DFT results

bare A face of GaAs(111) reconstructed with 2×2 periodicity, reaction Sb(CH3)3(g) → Sb(CH3)2* + CH3* (dissociative adsorption; Sb(CH3)2 goes to the Ga atom and CH3 to the As atom) at two bonded surface atoms (bare Ga and bare As), 1.66 nm² cell | r2SCAN+rVV10 (remark: not checked against measurements) | adsorption energy before reaction (negative if bound) -0.81 eV | reaction energy (from the separated reactants to the product) -0.24 eV
La on Al's site near the interface of amorphous Al2O3 on amorphous InGa3Zn2O8, 0.4 Å into the amorphous InGa3Zn2O8 from interface 1, at a site bonded to 5 O, Fermi level at the VBM of amorphous InGa3Zn2O8, against double hcp La and fcc Al | DFT (r2SCAN) (remark: one site in one model; not converged with the cell's size; not checked against measurements) | formation energy (charge 0) 1.36 eV
hexagonal wurtzite CdSe (P6₃mc) containing 4.9×10²⁰ Br per cm³ on Se sites, 2.78% of them, periodic array of neutral dopants, at the undoped r2SCAN+rVV10 lattice, no spin-orbit coupling | DFT (r2SCAN) (remark: the same calculation in HSE06 missed its lab check) | optical effective mass along c (undoped host with as many electrons in rigid bands) 0.311 m_e | optical effective mass perpendicular to c (undoped host with as many electrons in rigid bands) 0.345 m_e
N vacancy near the interface of SiO2 on Si3N4 (model 2), 2.2 Å into the amorphous Si3N4 from interface 2, at a site bonded to 3 Si | hybrid DFT (HSE06) (remark: one site in one model; a metastable level; this method missed its lab check) | vertical level above valence band of amorphous Si3N4 (charge 0 to -1) 3.64 eV | relaxation energy after the vertical transition (charge 0 to -1) 1.04 eV | vertical level above valence band of amorphous Si3N4 (charge -1 to 0) 1.60 eV | relaxation energy after the vertical transition (charge -1 to 0) 0.99 eV | mass-weighted displacement ΔQ between the charge states (0/-1) 1.7 amu^½ Å
CH₃CH₂OH* → CH₃CH₂O* + H* on Ru(0001) at a DMBD precoverage of 1.3 nm⁻², 1.59 nm² cell, dmbd: 2,3-dimethylbutadiene | RPBE//rev-vdW-DF2 (remark: any barrier to entering the layer is left out) | energy of the transition state relative to the gas-phase reactant 0.94 eV
amorphous InGaZnO_x (In/Ga/Zn molar ratio 1/2/1), Ga atom (bonded to 4 O; 3.09 Å from the defect) at an O vacancy holding one H (charge +1; as H on metal; the missing O was bonded to 1 In, 1 Ga and 1 Zn; nearest metals Zn at 2.0 Å, Ga at 2.0 Å, In at 2.9 Å, Ga at 3.1 Å and Ga at 3.2 Å) | DFT (r2SCAN) (remark: not checked against measurements; a learned potential made the glass; without the cell's charged background, about 0.2 eV higher per unit of positive charge; with the core hole its sign may differ) | initial-state Ga 1s binding-energy shift (relative to its element's mean in the defect-free film) -0.12 eV | initial-state Ga 1s binding-energy shift (relative to the same atom without the defect) 0.06 eV
Ni at the Ru(0001)/Ta-terminated WC-type TaN(0001) coincidence interface, one solute atom per 1.01 nm², matched at 16:13 surface cells, rotated by 13.9°, TaN strained by 2.2% and 2.2% | DFT-PBEsol (remark: the same calculation in r2SCAN missed its lab check; an idealized interface, with no sites tried inside the TaN; the conductor would break within itself first) | Rice-Wang change in the work of separation per solute atom (negative if embrittling) (solute on the Ru fracture surface) 0.30 eV
(Ga, P) co-doped monoclinic Hf₀.₅Zr₀.₅O₂ (P21/c) with 9.38% Ga and 9.38% P on the cation sites, stress-free, one quasi-random Hf13Zr13Ga3P3O64 cell | r2SCAN+rVV10 | effective coordination number of P 4.0 | mean bond length of P 1.551 Å | effective coordination number of O 2.8 | mean bond length of O 1.992 Å
α-In₂Se₃-type Al₂SeTe₂ monolayer ordered Te-Al-Se-Al-Te upward, in a form with sixfold metals and the middle anion off-centre, on its own relaxed lattice | DFT (LDA) (remark: not checked against measurements; the gap closes away from the polar form, so it's sensitive to the k-mesh) | energy relative to the polar form 118.08 meV per 5-atom cell
SiO₂/4H-SiC (polar faces), C atom (bonded to 1 C at 1.56 Å and 3 Si at 1.91 to 1.94 Å; 1.7 Å from the defect's centre; 6.3 Å into the 4H-SiC from the interface at the Si face (0001) of 4H-SiC) at a Si vacancy (charge +1; spin moment 1 μB; 5.8 Å into the 4H-SiC from the interface at the Si face (0001) of 4H-SiC) in a stack | PBEsol ΔSCF on HSE06 geometries (remark: atoms' shifts narrowly missed their lab check; one small model of the interface; atoms move off their sites) | initial-state part of the C 1s shift (relative to the mean line inside the 4H-SiC without the defect) 1.05 eV | final-state (screening) part of the C 1s shift (relative to the mean line inside the 4H-SiC without the defect) -0.06 eV
amorphous Ga-Zn oxide (Ga:Zn = 5:1), O atom (bonded to 3 Ga and 1 Zn; 3.96 Å from the defect) at an O vacancy holding one H (charge +1; as H on metal; the missing O was bonded to 3 Ga; nearest metals Ga at 1.9 Å, Ga at 2.0 Å, Ga at 2.3 Å, Ga at 3.4 Å and Ga at 3.4 Å) | LAK on r2SCAN geometries (remark: such values missed their lab check; a learned potential made the glass) | quadrupole coupling C_Q of ¹⁷O 3.97 MHz
additional C atom in a-Ta₅₀N₃₂O₁₈, in one cell, at the most stable site, with nearby atoms Ta 2.09, Ta 2.10, Ta 2.20, Ta 2.21, Ta 2.22, Ta 2.27 Å away | DFT (r2SCAN) (remark: a most stable site has a host atom moved to another place, and a lower one may have been missed; a learned potential made the glass) | Bader charge of C -1.90 e | rough partial volume of C 4.1 Å³ | largest displacement of a host atom (one of N) 3.15 Å